{"compound": "CoAl2", "space_group": "Fm-3m", "method": "PBEsol", "density [g/cm³]": 4.26, "energy above competing phases [meV/atom]": 225, "states at Fermi level [per eV per atom]": 0.65}
{"compound": "Tl2Sb2O(PO4)2", "space_group": "P2_1/c", "method": "PBEsol", "density [g/cm³]": 5.37}
{"compound": "FeV2O6", "space_group": "C2/c", "method": "r2SCAN+U", "density [g/cm³]": 3.43, "energy above competing phases [meV/atom]": 15}
{"compound": "LaNiAsO6", "space_group": "P-6c2", "method": "r2SCAN", "density [g/cm³]": 5.68, "cohesive energy [eV/atom]": 5.16}
{"compound": "ZrMoN2", "space_group": "Pnma", "method": "r2SCAN", "density [g/cm³]": 8.11, "energy above competing phases [meV/atom]": -34, "cohesive energy [eV/atom]": 6.51, "states at Fermi level [per eV per atom]": 0.29}
{"compound": "CsGa5Sb6", "space_group": "P42/nnm", "method": "r2SCAN+rVV10", "density [g/cm³]": 5.34, "energy above competing phases [meV/atom]": 24, "cohesive energy [eV/atom]": 2.98}
{"compound": "Na3Sm4BiRh5Ta3O24", "space_group": "P2_1/m", "method": "r2SCAN", "density [g/cm³]": 8.14, "energy above competing phases [meV/atom]": 26}
{"compound": "Ti3Mo4C7", "space_group": "R-3m", "method": "r2SCAN", "density [g/cm³]": 7.19, "energy above competing phases [meV/atom]": 25, "cohesive energy [eV/atom]": 6.96, "states at Fermi level [per eV per atom]": 0.19}